Calculations on PdSbTe (P213) with r2SCAN+rVV10 yield a net spin moment of 0.00 Bohr magnetons per atom.